A neutral S vacancy in Eu2O2S (P-3m1) (30-atom cell) was studied in PBEsol, where its average outward displacement of the defect's nearest neighbors equals 0.128 Å and its maximum host-atom displacement Δr_max equals 0.129 Å.

Within r2SCAN, a neutral C-on-Ge antisite in Sn2Si4C5Ge (P2) (48-atom cell) is found to have an average outward displacement of the defect's nearest neighbors of -0.269 Å and a maximum host-atom displacement Δr_max of 0.305 Å.

Within r2SCAN, a neutral Pd monovacancy (site 3 of 4) in triclinic InCu4Pd7 (#2) (24-atom supercell) is found to have an average outward displacement of the defect's nearest neighbors of -0.041 Å and a maximum host-atom displacement Δr_max of 0.198 Å.

Within r2SCAN, a neutral Sc-on-Cu antisite in ScNi4Cu (F-43m) (24-atom cell) is found to have an average outward displacement of the defect's nearest neighbors of 0.035 Å and a maximum host-atom displacement Δr_max of 0.114 Å.

A neutral Ga monovacancy (site 2 of 2) in monoclinic AlGa3Sc2N6 (#10) (24-atom supercell) was studied in r2SCAN, where its average outward displacement of the defect's nearest neighbors equals 0.149 Å and its maximum host-atom displacement Δr_max equals 0.241 Å.

Within r2SCAN, a neutral Hg monovacancy (site 1 of 7) in monoclinic Hg7Se3Te4 (#8) (42-atom supercell) is found to have an average outward displacement of the defect's nearest neighbors of -0.127 Å and a maximum host-atom displacement Δr_max of 0.306 Å.

A neutral Lu-on-Ba antisite in Ba2LuIrO6 (Fm-3m) (30-atom cell) was studied in r2SCAN, where its average outward displacement of the defect's nearest neighbors equals -0.106 Å and its maximum host-atom displacement Δr_max equals 0.786 Å.

Neutral Ti on the Cr site in rhombohedral CrTi3ZrC5 (#160) (40-atom supercell) was studied in r2SCAN, where its average outward displacement of the defect's nearest neighbors equals 0.050 Å and its maximum host-atom displacement Δr_max equals 0.066 Å.

A neutral Al monovacancy in cubic Al4YSr (#216) (24-atom supercell) was studied in r2SCAN, where its average outward displacement of the defect's nearest neighbors equals 0.045 Å and its maximum host-atom displacement Δr_max equals 0.090 Å.

Neutral vanadium on the Pt site (site 1 of 5) in tetragonal Pt14VTa (#123) (32-atom supercell) was studied in r2SCAN, where its average outward displacement of the defect's nearest neighbors equals -0.053 Å and its maximum host-atom displacement Δr_max equals 0.060 Å.

Within r2SCAN, a neutral Ga-on-In antisite in InGaAl2N4 (C2/m) (32-atom cell) is found to have an average outward displacement of the defect's nearest neighbors of -0.085 Å and a maximum host-atom displacement Δr_max of 0.091 Å.

A neutral Al monovacancy (site 1 of 3) in rhombohedral Al9Y2Sr (#166) (48-atom supercell) was studied in r2SCAN, where its average outward displacement of the defect's nearest neighbors equals -0.098 Å and its maximum host-atom displacement Δr_max equals 0.102 Å.

Within PBEsol, neutral Co on the Al site in tetragonal Al4Co2Fe (#139) (28-atom supercell) is found to have an average outward displacement of the defect's nearest neighbors of -0.024 Å and a maximum host-atom displacement Δr_max of 0.075 Å.

Neutral Ga on the Al site in orthorhombic ordered ScGa2.5Al0.5 (#55) (32-atom supercell) was studied in r2SCAN, where its average outward displacement of the defect's nearest neighbors equals 0.008 Å and its maximum host-atom displacement Δr_max equals 0.030 Å.

A neutral Ni monovacancy (12-fold site) in hexagonal Cu2Ni7 (#189) (27-atom supercell) was studied in r2SCAN, where its average outward displacement of the defect's nearest neighbors equals -0.031 Å and its maximum host-atom displacement Δr_max equals 0.241 Å.

Neutral Pd on the Ni site (next to 4 Ni and 8 Pd) in monoclinic Ni5Pd5Co2 (#12) (36-atom supercell) was studied in PBEsol, where its average outward displacement of the defect's nearest neighbors equals 0.033 Å and its maximum host-atom displacement Δr_max equals 0.074 Å.

Within r2SCAN, a neutral Au monovacancy in tetragonal AuIr2Ta2 (#127) (30-atom supercell) is found to have an average outward displacement of the defect's nearest neighbors of -0.015 Å and a maximum host-atom displacement Δr_max of 0.113 Å.

Within r2SCAN, a neutral Ta monovacancy (next to 12 Ta and 2 Zn) in tetragonal ZnTa8 (#139) (27-atom supercell) is found to have an average outward displacement of the defect's nearest neighbors of -0.032 Å and a maximum host-atom displacement Δr_max of 0.127 Å.

Within r2SCAN, a neutral Zr monovacancy (11-fold site) in trigonal PtZr6Ge2 (#157) (27-atom supercell) is found to have an average outward displacement of the defect's nearest neighbors of -0.021 Å and a maximum host-atom displacement Δr_max of 0.248 Å.

Within r2SCAN, a neutral Fe vacancy (site 1 of 3) in Fe3Co (Cmmm) (32-atom cell) is found to have an average outward displacement of the defect's nearest neighbors of -0.068 Å and a maximum host-atom displacement Δr_max of 0.122 Å.

Within HSE06, neutral N on the Br site in monoclinic Ba2CN2BrI (#8) (28-atom supercell) is found to have an average outward displacement of the defect's nearest neighbors of -0.181 Å and a maximum host-atom displacement Δr_max of 0.309 Å.

A neutral Tl monovacancy (site 2 of 2) in rhombohedral TlRbBr3 (#148) (40-atom supercell) was studied in r2SCAN, where its average outward displacement of the defect's nearest neighbors equals -0.154 Å and its maximum host-atom displacement Δr_max equals 0.638 Å.

Within r2SCAN, a neutral Zn-on-Pd antisite (next to 4 Mo and 8 Pd) in MoPd6Zn (P4/mmm) (32-atom cell) is found to have an average outward displacement of the defect's nearest neighbors of -0.012 Å and a maximum host-atom displacement Δr_max of 0.055 Å.

A neutral Al monovacancy (site 3 of 6) in trigonal Al6Cu3Ru (#156) (30-atom supercell) was studied in r2SCAN, where its average outward displacement of the defect's nearest neighbors equals -0.113 Å and its maximum host-atom displacement Δr_max equals 0.516 Å.

Within r2SCAN, a neutral Ge monovacancy (next to 4 Si) in monoclinic SnGe5Si8 (#8) (42-atom supercell) is found to have an average outward displacement of the defect's nearest neighbors of -0.477 Å and a maximum host-atom displacement Δr_max of 1.190 Å.

A neutral C monovacancy in cubic FeMgCs2C6N6 (#225) (32-atom supercell) was studied in PBEsol, where its average outward displacement of the defect's nearest neighbors equals -1.022 Å and its maximum host-atom displacement Δr_max equals 1.022 Å.

Within r2SCAN, a neutral Au vacancy (site 2 of 4) in Au7In6Sb2 (P-3m1) (45-atom cell) is found to have an average outward displacement of the defect's nearest neighbors of -0.213 Å and a maximum host-atom displacement Δr_max of 0.275 Å.

A neutral C-on-Ge antisite (site 2 of 3) in Ge3Si6C (Imm2) (50-atom cell) was studied in r2SCAN, where its average outward displacement of the defect's nearest neighbors equals -0.371 Å and its maximum host-atom displacement Δr_max equals 0.373 Å.

Within r2SCAN, a neutral C monovacancy (next to 3 C) in monoclinic GeSiC3 (#8) (50-atom supercell) is found to have an average outward displacement of the defect's nearest neighbors of 0.309 Å and a maximum host-atom displacement Δr_max of 0.444 Å.

Within r2SCAN, a neutral Fe monovacancy in wolframite-type iron vanadate (24-atom supercell) (remark: not the ground state) is found to have an average outward displacement of the defect's nearest neighbors of 0.162 Å and a maximum host-atom displacement Δr_max of 0.295 Å.

Within r2SCAN, neutral N on the Ge site in hexagonal Zr3GeN2 (#194) (36-atom supercell) is found to have an average outward displacement of the defect's nearest neighbors of -0.019 Å and a maximum host-atom displacement Δr_max of 0.085 Å.

Within r2SCAN, a neutral Hf monovacancy in tetragonal NbHf2C3 (#139) (30-atom supercell) is found to have an average outward displacement of the defect's nearest neighbors of 0.083 Å and a maximum host-atom displacement Δr_max of 0.137 Å.